* underdense amorphous InGaZnO4 of density 5.53 g/cm³, In atom (bonded to 5 O at 2.06 to 2.18 Å), defect-free, quenched sample 8: HSE06 on r2SCAN geometries (remark: such values missed their lab check, which had only other elements; a learned potential made the glass) nuclear quadrupole interaction constant C_Q(¹¹⁵In) -203 MHz
* tantalum nitride (P-6m2), WC-type structure, in tension along [2-1-10], other stresses relaxed: r²SCAN E (small strain) 595 GPa
* a-HfO2 (6.7 OH/nm²), reaction C3H9OSi* + H2O → C3H10OSi + OH* at a full inhibitor layer of chlorotrimethylsilane (bound by SiMe3Cl + H* → SiC3H9* + HCl; 2.5 per nm²), 1.19 nm² cell, gas at 10 Pa: transition-state theory on optB88-vdW//r2SCAN+rVV10 (remark: r2SCAN+rVV10 missed its lab check on layers' densities and losses; one patch of a glass that a learned potential made) Arrhenius activation energy Ea with the adsorbed state as initial state, T = 250 °C 0.96 eV, log10 of the rate constant from the adsorbed state in s⁻¹ at 250 °C 3.2, log10(k_−1/s⁻¹) for the reverse step at 250 °C 9.4, Arrhenius activation energy of the gaseous product's desorption step, 250 °C 0.64 eV, log10 k_des (k_des in s⁻¹) for the gaseous product at 250 °C 11.0, log10 of the reactive sticking coefficient at 250 °C -5.2
* an isolated pair of neutral Sb and W atoms, lowest electronic state found, relative to the separate atoms: scalar-relativistic CCSD(T) (remark: not checked against measurements; lacks spin-orbit coupling, which matters here) interaction energy at a separation of 1.1 Å 189.5 eV, interaction energy at a separation of 1.2 Å 124.7 eV, interaction energy at a separation of 1.3 Å 82.38 eV, interaction energy at a separation of 1.4 Å 54.51 eV, interaction energy at a separation of 1.5 Å 35.82 eV, interaction energy at a separation of 1.6 Å 22.73 eV
* α-cristobalite SiO2(101) slab terminated by 4.9 single Si–OH groups per nm² of surface, etch step (*O)3Si(CF3) + HCl(g) → (*O)2SiCl(CF3) + *OH (HCl breaking the Si-O back bond), 1.63 nm² cell: r2SCAN+rVV10 (remark: this method missed its lab check on barriers) Ea (from the adsorbed state) 1.65 eV, transition-state energy relative to the separated reactants 1.24 eV, backward activation energy Ea,b 0.98 eV
* reaction CpH* → (Cp)* + H* on Rh(111) precovered with 7.9 CO per nm², 1.01 nm² cell: RPBE//rev-vdW-DF2 Ea of the reverse step, with the products adsorbed apart as the reference 0.72 eV, ΔETS relative to the clean surface (gas-phase reference for both) 1.23 eV
* an extra Rh atom in hydrogenated amorphous silicon carbonitride (SiCN:H) with 39% H, charge +3, mean over cells' lowest sites: r²SCAN (remark: the glass is a bond-switching model) Bader charge of Rh 0.38 e, total magnetisation 0 Bohr magnetons
* wurtzite-phase AlN in which 2.08% vacancies on the cation sublattice are compensated by 2.08% vacancies on the nitrogen sublattice, stress-free, Al47N47 cell, single domain: HSE piezoelectric constant e33 1.56 C m⁻², piezoelectric constant e31 -0.59 C m⁻², piezoelectric constant e15 -0.30 C m⁻², effective piezoelectric stress coefficient e31,f of a clamped film -1.07 C m⁻²
* Si–Si bond scission by OH⁻ in water for the silicon model cluster Si(OH)3–SiH2OH, 3 further explicit waters, etchant at 1 mol/L, associative path: r2SCAN-D4/SMD//B3LYP-D4 (remark: this method missed its lab check) free energy of the pre-reaction complex with respect to the isolated reactants at 25 °C -26.5 kJ mol⁻¹, free energy of the Si–O bond-forming transition state TS1 relative to the isolated reactants at 25 °C 23.5 kJ mol⁻¹, ΔG for forming the first intermediate, an adduct, from the separate reactants at 25 °C 3.5 kJ mol⁻¹, Gibbs energy change from the separated reactants to transition state 2 (Si–Si bond scission) at 25 °C 28.8 kJ mol⁻¹, second-intermediate free energy referenced to the free reactants (bond broken, entering group bonded to the centre, 25 °C) -14.5 kJ mol⁻¹, Gibbs free energy of TS3 (H transfer) relative to the separated reactants at 25 °C -22.2 kJ mol⁻¹
* Si(100)-2×1 fully covered by Cl-Si-Si-Cl dimers, one impact of a neutral 25 eV Ar atom, incident along the normal, on a line that passes 1.91 Å from Si 1.2 Å below the top and 0.14 Å from Si 2.5 Å below the top, slab at 0 K, depths below the host's highest atom, negative above it: r2SCAN molecular dynamics (remark: one trajectory, not a mean) kinetic energy of the target slab 1.2 fs into the simulation 0.00 eV, kinetic energy of the target slab 7.1 fs into the simulation 0.00 eV, kinetic energy of the target slab 13 fs into the simulation 0.00 eV, kinetic energy of the target slab 19 fs into the simulation 0.02 eV, kinetic energy of the target slab 25.1 fs into the simulation 0.11 eV, kinetic energy of the target slab 31.2 fs into the simulation 0.25 eV
* gas-phase dissociative ionization e⁻ + MgH(OEt) → MgH⁺ + OEt + 2 e⁻: ωB97M-V//ωB97X-D3(BJ) (remark: not checked against measurements; a structure keeps a stray imaginary mode) thermochemical threshold Eth(0 K) 10.99 eV
* bare (001) face of TiSi2 in the C54 structure (Strukturbericht notation), reaction Mo(NMe2)4 → Mo(NMe2)3* + NMe2* (Mo(NMe2)4 = tetrakis(dimethylamido)molybdenum), 1.57 nm² cell: rev-vdW-DF2//r2SCAN+rVV10 (remark: not checked against measurements; a structure isn't fully relaxed; other bonds change too; the slab has a lower form) annealed-surface reaction energy, separated reactants to adsorbed products -3.84 eV